Calculated properties

DFT-HSE06 predicts that a pair made of C incorporated on the N sublattice and S incorporated on the N sublattice in w-AlN (charge +1, spin 1/2, about Cs symmetry, nucleus: N with 4 Al at 1.87 to 1.90 Å, 3.07 Å from the atom with the most spin, mean of 2 alike) has an isotropic ¹⁴N hyperfine coupling a of 5.21 MHz, an axial ¹⁴N hyperfine coupling b (A∥ = a + 2b) of 2.32 MHz, a quadrupole coupling eQVzz/h of ¹⁴N of -0.14 MHz, a field-gradient asymmetry η of 0.80, a net spin on the atom (in its Voronoi cell) of 0.041 electrons and a net s spin on the atom (in its PAW sphere) of 0.002 electrons.
DFT-HSE06 gives a Rh interstitial in wurtzite GaN (charge 0, spin 1/2, about C1 symmetry, nucleus: N with 4 Ga at 1.91 to 2.12 Å and 1 Rh at 2.29 Å, 2.29 Å from the atom with the most spin) an isotropic ¹⁴N hyperfine coupling a of 13.4 MHz, an axial ¹⁴N hyperfine coupling b (A∥ = a + 2b) of 3.58 MHz, a quadrupole coupling eQVzz/h of ¹⁴N of 0.93 MHz, a field-gradient asymmetry η of 0.61, a net spin on the atom (in its Voronoi cell) of 0.066 electrons and a net s spin on the atom (in its PAW sphere) of 0.005 electrons.